{"compound": "bare Ru(0001)", "system": "TiBr4 adsorbed on a full inhibitor layer of (dimethylamino)trimethylsilane (bound by SiMe3(NMe2) → SiC5H14N* + ½ H2; 1.9 per nm²), 1.57 nm² cell", "method": "r2SCAN+rVV10", "remark": "not checked against measurements; it binds more strongly between the inhibitors; the adsorbed precursor is ionized, so this holds only at about one per cell", "adsorption energy for molecular (undissociated) adsorption, negative if favourable [eV]": -0.98}